Computed values

crystal & case & method & remark & result \\
\hline
C at the W(001)/TiN(001) coincidence interface & one solute atom per 0.80 nm², with TiN strained -0.2% and -0.2% to fit a 8:9 surface-cell match at 45° rotation & DFT-r2SCAN & this method missed its lab check; an idealized interface, with no sites tried inside the TiN & change in ideal work of separation per segregant atom, Rice-Wang thermodynamic model, segregant on the TiN fracture surface (negative if embrittling) 2.79 eV; ΔW$_{sep}$ (solute on the TiN fracture surface) 0.56 J/m2 \\
F at the coincidence interface of Mo(110) with two sheets of graphene & one solute atom per 1.12 nm², matched at 16:22 surface cells, rotated by 6.2°, graphene strained by -0.1% and -2.6% & rev-vdW-DF2 & the same calculation in r2SCAN missed its lab check; an idealized interface, with no sites tried inside the graphene & change in ideal work of separation per segregant atom, Rice-Wang thermodynamic model, segregant on the Mo fracture surface (negative if embrittling) -1.41 eV \\
Mn substituting for Al at the coincidence interface of RuAl(110) with O-terminated α-quartz SiO2(0001) & one solute atom per 1.26 nm², matched at 10:6 surface cells, rotated by 0°, SiO2 strained by 1.1% and -1% & RPBE & the same calculation in r2SCAN missed its lab check; an idealized interface, with no sites tried inside the SiO2; the partner has distorted; the host has moments that may be an artifact; the interface was relaxed in a higher electronic state; the conductor would break within itself first; the fracture surfaces are metastable; the bare oxygen-rich face may have a lower form & change in ideal work of separation per segregant atom, Rice-Wang thermodynamic model, segregant on the RuAl fracture surface (negative if embrittling) -0.37 eV \\
B substituting for Si at the metastable form of the coincidence interface of C54 TiSi2(001) with N-terminated TiN(111) & 1 solute per 1.38 nm², 7:19 surface-cell coincidence, twist 4.2°, TiN strain -3.1% and -3.6%, axes set so that a < b < c & DFT-r2SCAN & this method missed its lab check; an idealized interface, with no sites tried inside the TiN; the clean interface may be only metastable; the fracture surfaces are metastable; may depend strongly on the coverage; the host has moments that may be an artifact; the conductor would break within itself first & change in ideal work of separation per segregant atom, Rice-Wang thermodynamic model, segregant on the TiSi$_{2}$ fracture surface (negative if embrittling) -0.42 eV; ΔW$_{sep}$ (solute on the TiSi$_{2}$ fracture surface) -0.05 J/m2 \\
interstitial C at the coincidence interface of Si-terminated CoSi2(111) with N-terminated wurtzite AlN(000-1) & one solute atom per 1.10 nm², with AlN strained 0.7% and 0.7% to fit a 9:13 surface-cell match at 13.9° rotation & RPBE & the same calculation in r2SCAN missed its lab check; an idealized interface, with no sites tried inside the AlN; it's nearly two separate defects in one place; on the faces it's nearly two separate defects; the conductor would break within itself first; includes a transfer of charge that parted faces wouldn't have & change in ideal work of separation per segregant atom, Rice-Wang thermodynamic model, segregant on the AlN fracture surface (negative if embrittling) -1.93 eV \\
Σ3 (112)[1$\bar{1}$0] symmetric tilt CSL boundary in CsCl-type RhAl with Al substituted by Ag & solute coverage of one atom per 0.87 nm² & DFT-PBEsol & not checked against measurements & Rice-Wang change in work of separation per solute atom, solute at its most stable site on either fracture surface (negative if embrittling) -0.14 eV \\
Al in place of Si at the MoSi$_{2}$(110) (tetragonal) / TiN(111) (N-terminated) coincidence interface & one solute atom per 0.71 nm², with TiN strained 0.9% and 0.6% to fit a 4:9 surface-cell match at 0.1° rotation & DFT-r2SCAN & this method missed its lab check; an idealized interface, with no sites tried inside the TiN; the fracture surfaces are metastable & change in ideal work of separation per segregant atom, Rice-Wang thermodynamic model, segregant on the MoSi$_{2}$ fracture surface (negative if embrittling) 0.25 eV; ΔW$_{sep}$ (solute on the MoSi$_{2}$ fracture surface) 0.06 J/m2 \\
Al on the Si sublattice at the Σ3 (112)[1$\bar{1}$0] symmetric tilt GB of CaF2-type CoSi$_{2}$ & solute coverage of one atom per 1.04 nm² & DFT-r2SCAN & not checked against measurements; the fracture surfaces are metastable & Rice-Wang change in work of separation per solute atom, solute at its most stable site on either fracture surface (negative if embrittling) -0.01 eV; ΔW$_{sep}$ (solute at its lowest-energy fracture-surface site) 0.00 J/m2; surface binding energy of the solute with respect to a substitutional site in bulk CoSi$_{2}$, most stable site on either fracture surface, negative for binding -0.59 eV \\
Ti substituting for Al at the coincidence interface of Al3Sc(111) with Ti-terminated TiN(111) & one solute atom per 0.87 nm², with TiN strained -3.4% and -3.4% to fit a 1:4 surface-cell match at 0° rotation & DFT-PBEsol & the same calculation in r2SCAN missed its lab check; an idealized interface, with no sites tried inside the TiN; the conductor would break within itself first & change in ideal work of separation per segregant atom, Rice-Wang thermodynamic model, segregant on the Al$_{3}$Sc fracture surface (negative if embrittling) 0.01 eV \\
chlorine substituted for iridium at the coincidence interface of IrAl(110) and oxygen-terminated alpha-quartz SiO$_{2}$(0001) & one solute atom per 1.27 nm², with SiO$_{2}$ strained 1.4% and -0.6% to fit a 10:6 surface-cell match at 0° rotation & RPBE & the same calculation in r2SCAN missed its lab check; an idealized interface, with no sites tried inside the SiO2; the partner has distorted; the fracture surfaces are metastable; a lower, rearranged form isn't counted; the conductor would break within itself first; the bare oxygen-rich face may have a lower form & change in ideal work of separation per segregant atom, Rice-Wang thermodynamic model, segregant on the IrAl fracture surface (negative if embrittling) -1.95 eV \\
interfacial Mg in the Ru(0001)/Ti-TiN(111) coincidence interface (Ti-terminated TiN) & one solute atom per 1.01 nm², with TiN strained 0.3% and 0.3% to fit a 16:13 surface-cell match at 13.9° rotation & DFT-r2SCAN & this method missed its lab check; an idealized interface, with no sites tried inside the TiN; the conductor would break within itself first & change in ideal work of separation per segregant atom, Rice-Wang thermodynamic model, segregant on the TiN fracture surface (negative if embrittling) -0.69 eV; ΔW$_{sep}$ (solute on the TiN fracture surface) -0.11 J/m2 \\
Si substituting for Al at the coincidence interface of Al3Sc(111) with Si-terminated 3C-SiC(111) & one solute atom per 1.16 nm², with SiC strained 4.1% and 4.1% to fit a 4:13 surface-cell match at 13.9° rotation & DFT-r2SCAN & this method missed its lab check; an idealized interface, with no sites tried inside the SiC; the conductor would break within itself first; includes a transfer of charge that parted faces wouldn't have & change in ideal work of separation per segregant atom, Rice-Wang thermodynamic model, segregant on the SiC fracture surface (negative if embrittling) 0.59 eV; ΔW$_{sep}$ (solute on the SiC fracture surface) 0.08 J/m2 \\
Pb segregated at the Σ9 (114)[1$\bar{1}$0] symmetric tilt grain boundary in bcc Mo & solute coverage of one atom per 0.84 nm² & DFT-r2SCAN & only its sign was checked against measurements & ΔW$_{sep}$ per solute atom (Rice-Wang), as-cleaved solute site, negative for embrittlement -1.78 eV; Δ(2γ_int), solute left at its as-cleaved site -0.34 J/m2 \\
interfacial P in the Cu(111)/TaN(111) coincidence cell (rocksalt TaN terminated by Ta) & one solute atom per 0.72 nm², with TaN strained -2.3% and -2.3% to fit a 13:9 surface-cell match at 13.9° rotation & DFT-PBEsol & the same calculation in r2SCAN missed its lab check; an idealized interface, with no sites tried inside the TaN; the partner has distorted; the conductor would break within itself first & change in ideal work of separation per segregant atom, Rice-Wang thermodynamic model, segregant on the Cu fracture surface (negative if embrittling) 0.25 eV \\
Co substituting for Mo at the coincidence interface of tetragonal MoSi$_{2}$(110) with β-Si$_{3}$N$_{4}$(0001) & one solute atom per 0.53 nm², with Si$_{3}$N$_{4}$ strained 3.1% and 2.8% to fit a 3:1 surface-cell match at 29.9° rotation & RPBE & the same calculation in r2SCAN missed its lab check; an idealized interface, with no sites tried inside the Si3N4; the fracture surfaces are metastable; includes a transfer of charge that parted faces wouldn't have & change in ideal work of separation per segregant atom, Rice-Wang thermodynamic model, segregant on the Si$_{3}$N$_{4}$ fracture surface (negative if embrittling) 3.36 eV \\
interstitial N at the coincidence interface of Al3Sc(111) with N-terminated wurtzite AlN(000-1) & one solute atom per 1.16 nm², with AlN strained 3.2% and 3.2% to fit a 4:13 surface-cell match at 13.9° rotation & DFT-r2SCAN & this method missed its lab check; an idealized interface, with no sites tried inside the AlN; the fracture surfaces are metastable; the conductor would break within itself first & change in ideal work of separation per segregant atom, Rice-Wang thermodynamic model, segregant on the Al$_{3}$Sc fracture surface (negative if embrittling) 0.36 eV; ΔW$_{sep}$ (solute on the Al$_{3}$Sc fracture surface) 0.05 J/m2 \\
Ta substituting for W at the (103)[010] symmetric tilt grain boundary in C11b WSi2 & one solute atom per 1.00 nm² & DFT-PBEsol & not checked against measurements & Rice-Wang change in work of separation per solute atom, solute at its most stable site on either fracture surface (negative if embrittling) -0.24 eV \\
Rh at the coincidence interface of Cu(111) with β-Si3N4(0001) & one solute atom per 0.50 nm², matched at 9:1 surface cells, rotated by 0°, Si3N4 strained by -0.3% and -0.3% & DFT-r2SCAN & this method missed its lab check; an idealized interface, with no sites tried inside the Si3N4; the conductor would break within itself first; the fracture surfaces are metastable; includes a transfer of charge that parted faces wouldn't have & change in ideal work of separation per segregant atom, Rice-Wang thermodynamic model, segregant on the Si$_{3}$N$_{4}$ fracture surface (negative if embrittling) 1.02 eV; ΔW$_{sep}$ (solute on the Si$_{3}$N$_{4}$ fracture surface) 0.33 J/m2 \\
Cl at the Σ3 (112)[1-10] symmetric tilt grain boundary in bcc W & one solute atom per 0.74 nm² & DFT-r2SCAN & only its sign was checked against measurements & ΔW$_{sep}$ per solute atom (Rice-Wang), as-cleaved solute site, negative for embrittlement -5.89 eV; Δ(2γ_int), solute left at its as-cleaved site -1.28 J/m2 \\
Co substituting for Al at the RuAl(110)/Ta-terminated WC-type TaN(0001) coincidence interface & one solute atom per 1.51 nm², with TaN strained 1.6% and -0.5% to fit a 6:10 surface-cell match at 24.7° rotation & DFT-r2SCAN & this method missed its lab check; an idealized interface, with no sites tried inside the TaN; its electronic state is unsure; the host has moments that may be an artifact; the conductor would break within itself first & change in ideal work of separation per segregant atom, Rice-Wang thermodynamic model, segregant on the RuAl fracture surface (negative if embrittling) 0.12 eV; ΔW$_{sep}$ (solute on the RuAl fracture surface) 0.01 J/m2 \\
interfacial Ta in the Rh(111)/Ti-TiN(111) coincidence interface (Ti-terminated TiN) & one solute atom per 1.00 nm², with TiN strained -0.4% and -0.4% to fit a 16:13 surface-cell match at 13.9° rotation & DFT-PBEsol & the same calculation in r2SCAN missed its lab check; an idealized interface, with no sites tried inside the TiN; the conductor would break within itself first & change in ideal work of separation per segregant atom, Rice-Wang thermodynamic model, segregant on the Rh fracture surface (negative if embrittling) -0.41 eV \\
Au at the coincidence interface of Cu(111) with Si-terminated 3C-SiC(111) & one solute atom per 0.72 nm², matched at 13:9 surface cells, rotated by 13.9°, SiC strained by -1.4% and -1.4% & RPBE & the same calculation in r2SCAN missed its lab check; an idealized interface, with no sites tried inside the SiC; the conductor would break within itself first & change in ideal work of separation per segregant atom, Rice-Wang thermodynamic model, segregant on the Cu fracture surface (negative if embrittling) -0.12 eV \\
Mg substituting for Si at the coincidence interface of tetragonal WSi2(110) with Ti-terminated TiN(111) & one solute atom per 0.71 nm², matched at 4:9 surface cells, rotated by 0.2°, TiN strained by 1.2% and 0.4% & RPBE & the same calculation in r2SCAN missed its lab check; an idealized interface, with no sites tried inside the TiN; the conductor would break within itself first & change in ideal work of separation per segregant atom, Rice-Wang thermodynamic model, segregant on the TiN fracture surface (negative if embrittling) -0.26 eV \\
interstitial C at the Al-terminated θ-CuAl$_{2}$(001)/Ta-terminated WC-type TaN(0001) coincidence interface & one solute atom per 1.08 nm², with TaN strained 0.1% and -3.7% to fit a 3:15 surface-cell match at 15° rotation & RPBE & the same calculation in r2SCAN missed its lab check; an idealized interface, with no sites tried inside the TaN; the fracture surfaces are metastable; may depend strongly on the coverage; the conductor would break within itself first & change in ideal work of separation per segregant atom, Rice-Wang thermodynamic model, segregant on the CuAl$_{2}$ fracture surface (negative if embrittling) -0.36 eV \\
C at the Σ5 (310)[001] symmetric tilt grain boundary in bcc Ta & one solute atom per 1.04 nm² & RPBE & only its sign in r2SCAN was checked against measurements; the cut leaves faces that lie above the crystal's plain ones & Rice-Wang change in work of separation per solute atom, solute at its most stable site on either fracture surface (negative if embrittling) 0.20 eV \\
Mn substituting for Co at the coincidence interface of Si-terminated CoSi$_{2}$(111) with N-terminated WC-type TaN(0001) & one solute atom per 0.86 nm², with TaN strained -2.2% and -2.2% to fit a 7:12 surface-cell match at 10.9° rotation & RPBE & the same calculation in r2SCAN missed its lab check; an idealized interface, with no sites tried inside the TaN; a lower structure may exist; the clean interface may be only metastable; the conductor would break within itself first; the fracture surfaces are metastable & change in ideal work of separation per segregant atom, Rice-Wang thermodynamic model, segregant on the CoSi$_{2}$ fracture surface (negative if embrittling) 0.94 eV \\
Ag substituting for Cu at the coincidence interface of Al-terminated θ-CuAl2(001) with TiN(001) & one solute atom per 0.72 nm², matched at 1:4 surface cells, rotated by 0°, TiN strained by 0.3% and 0.3% & DFT-r2SCAN & this method missed its lab check; an idealized interface, with no sites tried inside the TiN & change in ideal work of separation per segregant atom, Rice-Wang thermodynamic model, segregant on the CuAl$_{2}$ fracture surface (negative if embrittling) -0.19 eV; ΔW$_{sep}$ (solute on the CuAl$_{2}$ fracture surface) -0.04 J/m2 \\
Ge at the Σ3 (112)[1-10] symmetric tilt grain boundary in fcc Ir & one solute atom per 0.72 nm² & DFT-PBEsol & only its sign in r2SCAN was checked against measurements & ΔW$_{sep}$ per solute atom (Rice-Wang), as-cleaved solute site, negative for embrittlement -1.70 eV \\
Mo on the Co sublattice at the coincidence-matched interface of Si-terminated CoSi$_{2}$(111) and bilayer graphene & interfacial area of 1.10 nm² per solute, 3:7 surface-cell matching, rotated 10.9°, strains of 0.1% and 0.1% applied to the graphene & RPBE+D4 & the same calculation in r2SCAN missed its lab check; an idealized interface, with no sites tried inside the graphene; a lower, rearranged form isn't counted & change in ideal work of separation per segregant atom, Rice-Wang thermodynamic model, segregant on the CoSi$_{2}$ fracture surface (negative if embrittling) 0.06 eV \\
Ag substituting for Al at the Σ5 (310)[001] symmetric tilt grain boundary in θ-CuAl2 & one solute atom per 0.91 nm² & RPBE & not checked against measurements & Rice-Wang change in work of separation per solute atom, solute at its most stable site on either fracture surface (negative if embrittling) -0.10 eV \\
Co_W at the coincidence interface of tetragonal WSi$_{2}$(110) with 3C-SiC(111) terminated by Si & one solute atom per 0.71 nm², with SiC strained -1.7% and -2.5% to fit a 4:9 surface-cell match at 0.2° rotation & DFT-PBEsol & the same calculation in r2SCAN missed its lab check; an idealized interface, with no sites tried inside the SiC; includes a transfer of charge that parted faces wouldn't have & change in ideal work of separation per segregant atom, Rice-Wang thermodynamic model, segregant on the SiC fracture surface (negative if embrittling) 1.86 eV \\
Σ3 (111)[1$\bar{1}$0] symmetric tilt CSL boundary in CsCl-type IrAl with Ir substituted by Ta & solute coverage of one atom per 0.62 nm² & DFT-PBEsol & not checked against measurements; the fracture surfaces are metastable & Rice-Wang change in work of separation per solute atom, solute at its most stable site on either fracture surface (negative if embrittling) -1.60 eV \\